crystal, symmetry, system, theory, remark, result
ordered Hf0.5Zr0.5O2, Pc, "hydrogen-hydrogen pair (H_i–H_i), polar orthorhombic phase, Hf and Zr in alternate (001) planes, charge -1, spin 1/2, about C1 symmetry, nucleus: Zr with 1 H at 2.10 Å and 7 O at 2.10 to 2.37 Å, with the most spin", PBEsol on HSE06 geometries, "hardly checked against measurements for such a metal; this charge is never the stable one; much of the isotropic part may be the PAW potential's error; the isotropic part is numerically unsure by about 3 MHz; the orbital term is left out, and may be large; the isotropic part lacks core polarization", isotropic ⁹¹Zr hyperfine coupling a 20.1 MHz
unpassivated W(110) surface, -, "reaction RuO4 → RuO3* + O* (dissociative adsorption), A = 1.13 nm² per surface cell", r2SCAN+rVV10, a structure isn't fully relaxed; other bonds change too; the path was followed in a higher electronic state; the saddle covers only a later part of the step, zero-point correction to the activation barrier (from the start of the path) -0.02 eV
t-phase Hf0.5Zr0.5O2 (P42/nmc) with 6.25% Ga (cation-site basis) and 1.56% compensating O vacancies (O-site basis), -, "epitaxially strained to the (001) plane of the polar phase at -3% biaxial strain, in its own lowest-energy orientation, single Hf15Zr15Ga2O63 SQS", LDA, the same calculation in r2SCAN+rVV10 missed its lab check, energy relative to the polar Pca21 film -33.9 meV per formula unit
single Al adatom at a type-A step edge (square microfacet) of Ru(0001), -, -, transition-state theory on PBEsol, the same calculation in r2SCAN+rVV10 missed its lab check on barriers, rate per path of hopping along the step's foot (25 °C) 50 s⁻¹; rate per path of hopping along the step's foot (100 °C) 8600 s⁻¹; rate per path of hopping along the step's foot (250 °C) 3e+06 s⁻¹; rate per path of hopping along the step's foot (400 °C) 7.7e+07 s⁻¹
elementary step N2H4* + * → NH2NH* + H* on Mo(111), -, -, RPBE//rev-vdW-DF2, not checked against measurements, reaction energy (each species adsorbed separately) -1.06 eV
gas-phase dissociative electron attachment e⁻ + SnEtCl2 → SnCl2⁻ + C2H5, -, -, PBE0-D3(BJ)//ωB97X-D3(BJ), not checked against measurements, thermochemical threshold energy at 0 K -0.73 eV
gaseous MoMe2⁻, -, "sextet, anion of: dimethylmolybdenum", PBE0-D3(BJ)//ωB97X-D3(BJ), a ground state's spin is unsure, electronic energy of the quartet relative to the sextet 0.11 eV
a-InGaO (In:Ga = 3:1), -, "O atom (bonded to 2 In and 1 Ga; 3.89 Å from the defect) at an O vacancy holding two H (charge +2; as one H on metal and a hydroxyl; the missing O was bonded to 2 In and 2 Ga; nearest metals Ga at 2.0 Å, In at 2.2 Å, Ga at 2.2 Å, In at 2.7 Å and Ga at 3.4 Å)", HSE06 on r2SCAN geometries, such values missed their lab check; a learned potential made the glass, quadrupole coupling C_Q of ¹⁷O 4.98 MHz
Ga5Mg2, I4/mmm, relaxed using the r2SCAN functional, LAK + Boltzmann transport with a constant mean free path, not checked against measurements, "transverse orbital magnetoresistance Δρ/ρ (averaged over three axes, with field times mean free path at 100 T nm) 3.2 %; transverse orbital magnetoresistance Δρ/ρ (averaged over three axes, with field times mean free path at 1000 T nm) 66 %; longitudinal orbital magnetoresistance Δρ/ρ (averaged over three axes, with field times mean free path at 100 T nm) 1.3 %; longitudinal orbital magnetoresistance Δρ/ρ (averaged over three axes, with field times mean free path at 1000 T nm) 22 %"
wurtzite GaN with Sc on 29.2% of the cation sites, -, "stress-free, one quasi-random Ga34Sc14N48 cell", PBEsol, -, lattice constant a 3.283 Å; lattice constant c 5.198 Å
trimethylchlorosilane (TMCS) adsorbed on clean Ir(111), -, "molecular adsorption, coverage 0.98 nm⁻²", rev-vdW-DF2, "at best metastable, as a reacted form is lower in r2SCAN+rVV10", shortest bond from adsorbate Cl to surface Ir 2.62 Å
amorphous In-Ga-Zn oxide (In:Ga:Zn = 1:2:1), -, "Zn atom (bonded to 3 O; to 4 O without the defect; 2.32 Å from the defect) at an O vacancy holding one H (charge -1; as H on metal; the missing O was bonded to 1 Ga and 3 Zn; nearest metals Zn at 1.7 Å, Zn at 1.8 Å, Zn at 2.3 Å, Ga at 2.8 Å and In at 3.5 Å)", LAK on r2SCAN geometries, "such values missed their lab check; a learned potential made the glass; metals trap two of the electrons, and in HSE06 such forms are almost never as stable as charge +1", quadrupole coupling C_Q of ⁶⁷Zn -50.8 MHz
CH3CH2CH2CH adsorbed on Pt(111), -, -, rev-vdW-DF2, -, shortest bond from adsorbate C to surface Pt 2.06 Å; longest C-C bond length within the adsorbate 1.54 Å
"the aqueous conversion of [SnCl5(H2O)]⁻ (octahedral, singlet) to [SnCl5]⁻ (trigonal bipyramidal, singlet)", -, balanced by liquid water, PBE0-D3(BJ)/SMD//B3LYP-D4 with no outer waters, not checked against measurements, standard Gibbs energy change at 25 °C 12.9 kJ/mol
enargite-type Cu3SbS4, -, "DFT structure at the r2SCAN level, a axis longest and c shortest", r2SCAN + Boltzmann transport with a constant mean free path, "this method missed its lab check; its Fermi surface is small, so slight doping could change this greatly; it has a gap, or nearly one, in some functional, so may be no metal", apparent carrier density from the size of the mean Hall coefficient at 295 K 0.00615 ×10²² cm⁻³; Hall mobility at 295 K per nm of mean free path 6.92 cm²/(V s)
"aqueous conversion of [Y(SO4)(H2O)7]⁺ (square antiprismatic, singlet, ligand bound by 1 sulfuryl O) to [Y(SO4)(H2O)6]⁺ (square antiprismatic, singlet, ligand bound by 2 sulfuryl O)", -, "balanced by liquid water; ligand, in any protonation state: sulfate", LC-ωPBE-D3(BJ)/SMD//B3LYP-D4 with no outer waters, not checked against measurements, standard Gibbs energy change at 25 °C -3.3 kJ/mol
bare Cu(111), -, "reaction HfCp(NMe2)3 → Hf(C5H5)(NMe2)2* + NMe2* (HfCp(NMe2)3 = (cyclopentadienyl)tris(dimethylamido)hafnium) at a full inhibitor layer of hexanethiol (bound by HexSH → C6H13S* + ½ H2; 6.1 per nm²), 1.48 nm² cell, gas at 10 Pa", transition-state theory on optB88-vdW//r2SCAN+rVV10, "not checked against measurements; a surface atom is drawn up, over an unknown barrier; from a constrained structure, not a true saddle; its electronic state is in doubt; with estimated vibrations", log10 of the rate constant of the reaction from the adsorbed state in s⁻¹ (250 °C) -26.3
gaseous Ti(OEt), -, name: ethoxotitanium, ωB97X-D3(BJ), a ground state's spin is unsure, Hirshfeld charge on the Ti atom 0.26 e; Hirshfeld charge on the ethoxo ligand -0.26 e; Hirshfeld spin population on the Ti atom 2.95; Hirshfeld spin population on the ethoxo ligand 0.05
gas-phase reaction CH3C(O)OH + Si(OH)3(Si(OH)3) → SiH(OH)3 + Si(OH)3(OC(O)(CH3)), -, "second reactant: a molecular model of an oxygen vacancy, which is an Si-Si bond; surface modeled: silica", r2SCAN-D4//ωB97X-D3(BJ), not checked against measurements, reaction enthalpy at 298 K -133.2 kJ/mol
CH3C(CH3)NCCH(a) → CH3C(CH2)NCCH(a) + H(a) on CoSi(100)-Co/Si, -, -, r2SCAN+rVV10//rev-vdW-DF2, the same calculation in rev-vdW-DF2 missed its lab check; the slab's lower magnetic state isn't used, activation barrier from the adsorbed reactant 0.25 eV; energy of the transition state relative to the gas-phase reactant -2.59 eV
adsorbed Al atom on fcc-Al(110), -, "extended 160-site supercell, bulk-truncated surface", PBEsol, the same calculation in r2SCAN missed its lab check; this ideal face wouldn't be stable in equilibrium, migration barrier (along [-110]) 0.38 eV; migration barrier (across [-110]) 0.38 eV
intermediate in the aqueous oxidation of the Si-Si bond of Si(AsH2)(SiH3)(OH)-SiH3 (a cluster model of silicon with arsenic) by H2O2, -, "3 further explicit waters, etchant at 1 mol/L, multistep oxidation; at this point: adduct", ωB97M-V/SMD//B3LYP-D4, -, Si-Si Wiberg bond order (bond to the leaving group) 0.91; intrinsic atomic orbital charge on the central Si 0.83 e; intrinsic atomic orbital charge on the leaving Si 0.32 e
gaseous RuOBr4, -, name: tetrabromooxoruthenium, B2GP-PLYP-D3(BJ)//ωB97X-D3(BJ), not checked against measurements, vertical ionization energy 9.41 eV; adiabatic ionization energy (the cation is rearranged) 9.79 eV; vertical electron affinity 3.27 eV; adiabatic electron affinity 3.99 eV; anion vertical detachment energy 4.11 eV
amorphous InGaZnO4, -, "12 non-hydroxyl O atoms (those within 4 Å of the defect) at interstitial H (charge -1; as a hydroxyl; nearest metals Zn at 2.4 Å, Ga at 2.5 Å, Ga at 2.7 Å, Zn at 2.9 Å and Zn at 2.9 Å)", r2SCAN, "not checked against measurements; a learned potential made the glass; it may ionize in a larger cell; metals trap two of the electrons, and in HSE06 such forms are almost never as stable as charge +1; without the cell's charged background, about 0.2 eV higher per unit of positive charge", mean initial-state O 1s binding-energy shift (relative to the same atoms without the defect) -0.07 eV
cleavage of the bond to I in SiI2N(C(CH3)(NCH(CH3)2))(CH(CH3)2)* yielding SiIN(C(CH3)(NCH(CH3)2))(CH(CH3)2)* and one I adatom on the Ni-terminated δ-Ni2Si(100) slab (bulk axes b < a < c), -, -, RPBE//rev-vdW-DF2, -, activation barrier from the adsorbed reactant 0.25 eV
the gas-phase reaction Ru(tBu-amd)2(CO)2 + H2 → RuH(tBu-amd)(CO)2 + HtBu-amd, -, "tBu-amd: N,N'-di-tert-butylacetamidinato", PBE0-D3(BJ), not checked against measurements; oxidative addition wasn't searched, "activation enthalpy at 298 K (one step, from separated reactants) 135.7 kJ/mol; activation entropy at 298 K and 1 bar (one step, from separated reactants) -121 J/(mol K)"
Ru_4 on ML 1T-HfS2, -, "lowest-energy geometry found, no chemical reaction with the support", HSE06+D3(BJ)//r2SCAN+rVV10, the same calculation in r2SCAN+rVV10 missed its lab check; rests on an intact structure that is metastable against reacting with the surface; the flat form isn't level, binding energy per atom against isolated adatoms (positive if bound) -0.01 eV; binding energy per atom against free atoms (positive if bound) 4.24 eV
*CH2CH(CH)O + *O → *CH2CH(C)O + *OH on Rh(211), -, -, optB88-vdW//rev-vdW-DF2, the same calculation in rev-vdW-DF2 missed its lab check, activation barrier from the separately adsorbed reactants 1.38 eV
a-InZnO (In:Zn = 1:2), -, "Zn atom (bonded to 5 O at 1.99 to 2.21 Å), sample 2, generated by quenching, no defect introduced", r2SCAN, such values missed their lab check; a learned potential made the glass, quadrupole coupling C_Q of ⁶⁷Zn 11.8 MHz; field-gradient asymmetry η 0.76
wz-AlN alloyed with As at an anion fraction of 8.33%, -, "Al48N44As4 supercell, cell relaxed to zero stress, no domain walls", r2SCAN+rVV10, not checked against measurements, elastic constant C11 359 GPa; elastic constant C12 131 GPa; elastic constant C13 93 GPa; elastic constant C33 366 GPa; elastic constant C44 107 GPa
diamond cubic Si, Fd-3m, "Ga on Si's site next to interstitial Fe, charge +1, spin 2, about Cs symmetry", HSE06, -, net spin on all the Fe atoms 3.18 electrons; net spin on all the Ga atoms 0.08 electrons; net spin on all the Si atoms 0.75 electrons
H-terminated Ge(100)-(2×1) (one H per dimer atom), -, "Cl atom (in ClMoO2; bonded to Mo) of the adsorbed product of the step Ge-H* + MoO2Cl2 → Ge-MoO2Cl* + HCl, surface concentration Γ = 0.78 nm⁻²", r2SCAN ΔSCF on r2SCAN+rVV10 geometries, not checked against measurements; the product may have lower forms, initial-state part of the Cl 2p3/2 shift (relative to Cl bonded to Mo in gaseous MoO2Cl2) -0.71 eV